At the HSE06 on r2SCAN geometries level, an O atom (bonded to 2 In and 2 Zn at 1.96 to 2.16 Å) in a-In-Zn-O (cation ratio In:Zn = 1:2) (melt-quench model no. 4, without defects) (remark: such values missed their lab check; a learned potential made the glass) shows a C_Q(¹⁷O) of 0.74 MHz.
According to PBE0-D3(BJ) on r2SCAN+rVV10 geometries, one triplet O2 molecule in amorphous Al3O3N (at one cell's lowest site, centred 2.43 Å from the nearest atom of the undisturbed glass, closest contact O to O 2.54 Å) (remark: not checked against measurements; a learned potential made the glass; bonds of the glass change; the search can miss sites where the gas takes an electron or reacts) has an E(host + dissolved gas) − E(host) − E(free gas) of 0.89 eV.
According to r2SCAN ΔSCF on r2SCAN+rVV10 geometries, a surface Zr atom (bonded to 6 O, and to Cl of the adsorbate; 1.7 Å below the adsorbate-free surface's top heavy atom) beside reacted HfCp2Cl2 (split into C10H10ClHf (on O) and Cl (on Zr)) on hydroxyl-covered monoclinic ZrO2(-111) with a bridging OH density of 4.5 × 10¹⁴ cm⁻² (adsorbed at a surface density of 0.75 × 10¹⁴ per cm²) (remark: its lab check passed, but had no case like this; its calibration, in a metal, may not carry over; other products may be lower; less sure for a transition metal in a compound) has an EB(Zr 3d5/2) (adsorbate-free surface E_vac = 0, calibrated to one experimental line) of 186.21 eV.
At the HSE06 level, a defect pair of a Ta-for-Hf substitution and a Sc-for-Hf substitution in HfO2 (hafnia) (#29) (charge +1, spin 1/2, about C1 symmetry, nucleus: Hf with 7 O at 2.01 to 2.24 Å, 2.24 Å from the atom with the most spin) (remark: the electron may be partly the host's own) shows a spin density integrated over the atom's Voronoi cell of -0.012 electrons, a p-orbital spin population in the atom's PAW sphere of -0.001 electrons and a d-projected spin magnetization within the atom's PAW sphere of -0.012 electrons.
According to HISS, interstitial H near the interface of orthorhombic Hf0.5Zr0.5O2(100) on amorphous SiO2 (1.8 Å into the amorphous SiO2 from interface 1, bonded to 1 O at charge +1, bonded to 1 Si at charge -1) (remark: one site in one model; shallow levels aren't counted) has a preferred charge state with EF at the top of the valence band of orthorhombic Hf0.5Zr0.5O2 of 1 e and a lowest-energy charge state with the Fermi level at the conduction-band minimum of orthorhombic Hf0.5Zr0.5O2 of -1 e.
At the G0W0@ωB97X-D3(BJ)//ωB97X-D3(BJ) level, gaseous FeBr2(CO)4 (name: dibromotetracarbonyliron) (remark: not checked against measurements) shows a binding energy of occupied level 7, counted from the highest, with levels of like energy grouped of 15.8 eV, a binding energy of occupied level 8, counted from the highest, with levels of like energy grouped of 16.1 eV, a binding energy of occupied level 9, counted from the highest, with levels of like energy grouped of 17.4 eV, a binding energy of occupied level 10, counted from the highest, with levels of like energy grouped of 17.7 eV, a binding energy of occupied level 11, counted from the highest, with levels of like energy grouped of 18.2 eV and a binding energy of occupied level 12, counted from the highest, with levels of like energy grouped of 20.2 eV.
At the r2SCAN+rVV10 level, a single Ge atom adsorbed on Re(0001) (remark: not checked against measurements) shows an Eb of the adatom relative to the free atom (negative = bound) of -4.898 eV.
According to r2SCAN+rVV10, the band of the C-H stretch of CH bonded to two C and Pt (2 modes per cell) at the reacting site after the step Pt(MeCp)Me3 → Pt(MeCp)Me2* + Me* on clean Ir(111) (cell area 1.0 nm²) (remark: not checked against measurements; other bonds also changed, which the equation doesn't show; the product may have lower forms) has an integrated IR absorption intensity per cell, polarised along the surface normal of 1.6 km/mol.
At the RPBE + transition-state theory with a kT/h prefactor level, a Ge dangling bond (backed by two Si and one Ge) near the interface of SiO2 on relaxed Si0.5Ge0.5(001) (0.5 Å into the Si0.5Ge0.5 from interface 2, total charge 0, reaction: Ge-H + HCl → Ge-Cl + H2) (remark: one path at one site in one model; not checked against measurements) shows a log10 of the ZPE-corrected reverse rate constant in s⁻¹ at 125 °C of 0.0 and a log10 of the ZPE-corrected reverse rate constant in s⁻¹ at 400 °C of 5.5.
According to LAK on r2SCAN geometries, a Ga atom (with a share of the trapped electrons; neighbours O at 1.88, 1.90, 2.06 and 2.08 Å; nearest metal Ga at 2.41 Å; 3.46 Å from the defect) at interstitial H (charge -1; as a hydroxyl; nearest metals Ga at 2.4 Å, Ga at 2.6 Å, Ga at 2.6 Å, Ga at 2.7 Å and Ga at 2.8 Å) in a-Ga2O3 (remark: such values missed their lab check; a learned potential made the glass; metals trap two of the electrons; includes a lasting rearrangement of the glass) has a ⁷¹Ga quadrupole coupling constant (C_Q) of -26.6 MHz and an electric field gradient asymmetry parameter of 0.57.
At the r2SCAN on r2SCAN+rVV10 geometries level, a surface Si atom (bonded to O and 2 C, and to O of the adsorbate; 1.8 Å below the adsorbate-free surface's top heavy atom) beside reacted O3 (turned into CH3O3 (with CH3 from the slab, on Si)) on OSiMe3- and OH-terminated amorphous SiO2 (2.1 and 2.1 per nm², respectively) (adsorbed at a surface density of 0.69 × 10¹⁴ per cm²) (remark: one small patch, and a learned potential made the glass; the surface is metastable, as it has a lower form; other products may be lower) shows a Bader charge on Si in the ground state of 2.98 e and an atoms-in-molecules (AIM) charge on Si with the core vacancy present and its charge counted of 2.54 e.
According to rev-vdW-DF2, *CH3CHCH2 → *CH2CHCH2 + *H on Ni2Al3(10-11) (Al-terminated) (remark: this method missed its lab check) has an activation barrier relative to the adsorbed reactant of 1.02 eV and an ETS − E(gas-phase reactant) of -0.55 eV.
According to r2SCAN on r2SCAN+rVV10 geometries, the reaction Hf-O + HBr → Hf-Br + H-O of one molecule with one Hf-O bond in HfSiO4 (amorphous) (at one 1.99 Å bond selected for a low transition-state energy, attacked Hf coordinated by 5 O, leaving O by 1 Si and 1 Hf, Hf–O–Si angle 109°) (remark: not checked against measurements; a learned potential made the glass; the search is unsure in glasses with a metal) has an insertion energy of the intact molecule from the gas phase to a site beside the bond in the empty glass of -0.13 eV.
At the r2SCAN level, an ordered alloy with In on 1 of 8 Al sites in AlN (aluminum nitride) (#186) (WZ structure, P3m1 Al7InN8 cell, charge state q = 0) (remark: good to about 1 Å³) shows a misfit volume per In solute atom with respect to the pure host of 9.3 Å3.
According to r2SCAN, the F interstitial at the Al-terminated θ-CuAl2(001)–Ta-terminated WC-type TaN(0001) coincidence interphase boundary (one solute per 1.08 nm² of interface, lattice-matched at 3:15 surface cells with a 15° twist, mismatch strain of 0.1% and -3.7% taken up by TaN) (remark: this method missed its lab check; an idealized interface, with no sites tried inside the TaN; the host has moments that may be an artifact; the conductor would break within itself first; the fracture surfaces are metastable) has a Rice-Wang embrittlement energy per solute atom, signed negative for embrittlers and positive for cohesion enhancers, solute ending up on the TaN fracture surface of -1.27 eV and a W_sep(segregated) − W_sep(clean) per unit area, solute on the TaN fracture surface of -0.19 J m-2.
According to PBEsol ΔSCF on r2SCAN+rVV10 geometries, a Cl atom (in Cl2Si; bonded to Si, and to Ti of the surface; one of 2 alike) of the adsorbed product of the step SiCl3* → SiCl2* + Cl* (earlier: Si2Cl6 dissociates at its bond to SiCl3; SiCl3 = trichlorosilyl) on clean TiN(100) slab (adsorbed at a surface density of 0.86 × 10¹⁴ per cm²) (remark: its lab check passed, but had no case like this; the program warned about the relaxation's electronic state; the product may have lower forms) has an EB(Cl 2p3/2) (EF = 0, calibrated to one experimental line) of 199.73 eV.